formula & symmetry & theory & volume [A^3/atom] \\
\hline
AuCuRb$_2$O$_4$ & Amm2 & DFT (r2SCAN) & 20.7 \\
SnZnMg & F$\bar{4}$3m & r2SCAN+SOC & 21.6 \\
ZnCd$_3$Se$_4$ & R3m & DFT (r2SCAN) & 27.3 \\
Sn$_5$Ni$_4$Ge$_3$ & P$\bar{4}$3m & AM05 & 18.1 \\
GeSnO$_4$ & Cc & SevenNet-l3i5 (machine-learned potential) & 19.7 \\
HfCaO$_3$ & Cmcm & MACE-MPA-0 (machine-learned potential) & 12.7 \\
ScRhSi & P-62m & DFT (PBEsol) & 15.4 \\
Cd4S2SeTe & I-42m & r2SCAN+rVV10 & 28.1 \\